Ti8N3O (C2/m, no. 12), N_i^×, simulation box of 36 atoms
functional: LDA
density of states N(E) averaged over approximately EF ± 0.4 eV: 0.649 states/eV per atom

Mo15Co (Pm-3m, no. 221), V_Mo^× (site 4 of 4), simulation box of 32 atoms
functional: PBEsol
density of states N(E) averaged over approximately EF ± 0.4 eV: 0.782 states/eV per atom
DOS spin polarization near EF: -0.17 %
total magnetic moment per cell: 3.238 μB
largest atomic spin magnetic moment: 1.425 μB

cubic rhenium trioxide (Pm-3m, no. 221), S_O, on 1 of 24 sublattice sites
functional: HSE06
density of states N(E) averaged over approximately EF ± 0.4 eV: 0.218 states/eV per atom

SrCa3AgPd3 (Pmm2, no. 25)
functional: SOGGA
density of states N(E) averaged over approximately EF ± 0.4 eV: 0.375 states/eV per atom

L12-ordered CoPt3, Mn_Co, on 1 of 8 sublattice sites
functional: r2SCAN
density of states N(E) averaged over approximately EF ± 0.4 eV: 0.774 states/eV per atom
DOS spin polarization near EF: -14.40 %
total magnetic moment per cell: 24.8 μB
largest atomic spin magnetic moment: 4.131 μB

MgPt2In (P4/mmm, no. 123), Hg_In, on 1 of 8 sublattice sites
functional: r2SCAN+SOC
density of states N(E) averaged over approximately EF ± 0.4 eV: 0.253 states/eV per atom

AgCu2 (Cm, no. 8), Cu_Ag^× (site 1 of 3), simulation box of 36 atoms
functional: HISS
density of states N(E) averaged over approximately EF ± 0.4 eV: 0.223 states/eV per atom

Ca2AuCu3Ge4 (P-4m2), In substituting for Au, 1 in 4
functional: PBEsol
density of states N(E) averaged over approximately EF ± 0.4 eV: 0.363 states/eV per atom

Ti5Ge3 (P6_3/mcm, no. 193), Lu_Ti (15-fold site), on 1 of 20 sublattice sites
functional: PBEsol
density of states N(E) averaged over approximately EF ± 0.4 eV: 0.724 states/eV per atom

Ti2IrCo2PtAl2 (P-4m2, no. 115), V_Ir^×, simulation box of 32 atoms
functional: PBEsol
density of states N(E) averaged over approximately EF ± 0.4 eV: 0.646 states/eV per atom
DOS spin polarization near EF: 12.80 %
total magnetic moment per cell: 6.043 μB
largest atomic spin magnetic moment: 1.085 μB

cobalt distannide (CoSn2) (I4/mcm, no. 140), Ni_Co, on 1 of 8 sublattice sites
functional: r2SCAN
density of states N(E) averaged over approximately EF ± 0.4 eV: 0.472 states/eV per atom

Ti3Zn3N (Fd-3m, no. 227), vanadium substitutional on Ti, on 1 of 12 sublattice sites
functional: r2SCAN
density of states N(E) averaged over approximately EF ± 0.4 eV: 0.647 states/eV per atom

MgHfPt2As2 (I-42d)
functional: mBEEF
density of states N(E) averaged over approximately EF ± 0.4 eV: 0.096 states/eV per atom

Ca3Pd7Ag2 (C2/m), neutral Ag interstitial, 36-atom cell
functional: rev-vdW-DF2
density of states N(E) averaged over approximately EF ± 0.4 eV: 0.450 states/eV per atom

K2N2F (P-1), P substituting for N, 1 in 14
functional: HSE06
density of states N(E) averaged over approximately EF ± 0.4 eV: 0.232 states/eV per atom

NbSe2 (P-6m2), Sn substituting for Se (site 4 of 4), 1 in 24
functional: r2SCAN+D3(BJ)
density of states N(E) averaged over approximately EF ± 0.4 eV: 0.629 states/eV per atom